Calculated properties

With scattering in proportion to the density of states in r²SCAN with spin-orbit coupling, we obtain for chalcopyrite CuGaTe2 (temperature: 300, doping: 20) a Seebeck coefficient at 300 K and an electron concentration of 10²⁰ cm⁻³ with a scattering rate proportional to the density of states of 5 μV K⁻¹ and a Seebeck coefficient at 300 K and a hole concentration of 10²⁰ cm⁻³ (scattering rate proportional to the DOS) of 47 μV K⁻¹.
With scattering in proportion to the density of states in r²SCAN with spin-orbit coupling, we obtain for HfNiGe (space group Pnma) (temperature: 300, doping: 20) a Seebeck coefficient at 300 K and an electron concentration of 10²⁰ cm⁻³ with a scattering rate proportional to the density of states of 25 μV K⁻¹ and a Seebeck coefficient at 300 K and a hole concentration of 10²⁰ cm⁻³ (scattering rate proportional to the DOS) of 4 μV K⁻¹.